According to PBEsol on r²SCAN geometries, Ru solute in zirconium (Zr) in P63/mmc, hexagonal (remark: the same calculation in r2SCAN missed its lab check) has an equilibrium activation energy of diffusion as an interstitial, from its most stable site of 0.90 eV. At the r²SCAN+rVV10 level, Ti-alloyed polar Pca2₁ Hf0.5Zr0.5O2 with Ti on 6.25% of cation sites ((001) film at 0% biaxial strain, one quasi-random Hf15Zr15Ti2O64 cell, lowest unconstrained path found for polarization reversal in 32 formula units) shows a volume per cation site (at the transition state) of 33.24 Å³ and a calculated band gap (at the transition state) of 3.42 eV. According to r2SCAN, S solute at the Σ9(221)[1-10] STGB in fcc Ag (most stable site, one solute atom per 0.76 nm²) has a shortest S-Ag distance from the solute of 2.65 Å, a Bader charge of the S solute of -0.71 e and a Voronoi volume of the S solute of 17.5 Å³. At the r²SCAN+rVV10 level, wurtzite GaN co-doped with Ca (8.33% of cation sites) and Hf (8.33% of cation sites) ((0001) film at +2% biaxial strain, one quasi-random Ga40Ca4Hf4N48 cell) shows an effective coordination number of N of 3.8 and a mean bond length of N of 1.986 Å. At the RPBE//r²SCAN+rVV10 level, the removal of one surface atom as AlBr3(g) on AlN(0001), with NH2 on three in four of the top Al atoms and NH3 on the rest, after replacing 3.0 NH2 per nm² by Br (1.00 nm² cell) (remark: not checked against measurements; a rebuilt layer, which a real surface needn't reach; an upper bound; the polar slab has an unscreened field) shows a removal energy (at the easiest site found, with any ligands taken from the surface) of 3.48 eV. According to r²SCAN+rVV10, a P atom (bonded to 3 O) of gaseous triethoxyphosphine (P(OEt)3) (isolated molecule) has a shortest bond length P-O of 1.61 Å and a longest bond length P-O of 1.65 Å. At the LDA level, anatase TiO2 co-doped with 2 Al and 1 Mo on Ti sites per 16 formula units (lowest arrangement found, stress-free, space group P-4m2, the ideal anatase cell's axes a ≤ b, single domain at 0 K and fixed strain) (remark: the same calculation in r2SCAN+rVV10 missed its lab check) shows a mean static permittivity of 35.6, a static permittivity along a of 40.8, a static permittivity along b of 40.8 and a static permittivity along c of 25.2. According to scalar-relativistic r²SCAN, an isolated pair of neutral Ni and Cs atoms (lowest electronic state found, head-on collision, by centre-of-mass energy) (remark: not checked against measurements) has a distance of closest approach (at 1 eV) of 1.859 Å, a distance of closest approach (at 3 eV) of 1.742 Å, a distance of closest approach (at 10 eV) of 1.555 Å, a distance of closest approach (at 30 eV) of 1.341 Å, a distance of closest approach (at 100 eV) of 1.087 Å and a distance of closest approach (at 300 eV) of 0.867 Å. At the r²SCAN with a full core hole level, an O atom (neighbours Ga at 1.91 Å (which has 4 O), Zn at 1.95 Å (4 O), In at 2.17 Å (5 O)) in amorphous InGaZnO4 of low density (5.24 g/cm³) (defect-free, quenched sample 1, 1 eV broadening, energy scale calibrated to ZnO's measured peak) (remark: such values missed their lab check; a learned potential made the glass) shows an onset of the O K-edge absorption (where the cross-section reaches 0.25 Mb) of 531.74 eV, a centroid of the O K-edge absorption (over 528 to 548 eV) of 538.36 eV, a peak energy of the O K-edge absorption (1st of 3 peaks) of 533.4 eV, a peak energy of the O K-edge absorption (2nd of 3 peaks) of 537.0 eV and a peak energy of the O K-edge absorption (3rd of 3 peaks) of 540.6 eV. According to r²SCAN-D4//ωB97X-D3(BJ), the appearance of Br⁺ from gaseous GeOBr2 under electron impact (co-products: GeOBr + 2 e⁻) (remark: not checked against measurements) has a thermochemical threshold energy at 0 K of 14.53 eV. At the PBEsol level, perovskite SrTiO3 with 2 Sc for Ti and 1 O vacancy in 4 formula units (lowest arrangement found, stress-free, space group Cm, pseudocubic axes a ≤ b ≤ c) (remark: the same calculation in r2SCAN+rVV10 missed its lab check; omits the quantum motion that keeps real SrTiO3 non-polar) shows a soft-mode frequency along a of 148 cm-1, a soft-mode frequency along b of 283 cm-1, a soft-mode frequency along c of 112 cm-1, a soft-mode share of the ionic permittivity along a of 0.13, a soft-mode share of the ionic permittivity along b of 0.44 and a soft-mode share of the ionic permittivity along c of 0.27. According to scalar-relativistic PBE0, an isolated pair of neutral Sc and Cs atoms (lowest electronic state found, relative to the separate atoms) (remark: not checked against measurements) has an interaction energy (0.6 Å apart) of 1073.3 eV, an interaction energy (0.7 Å apart) of 641.3 eV, an interaction energy (0.8 Å apart) of 411.9 eV, an interaction energy (0.9 Å apart) of 277.5 eV, an interaction energy (1 Å apart) of 190.3 eV and an interaction energy (1.1 Å apart) of 129.2 eV.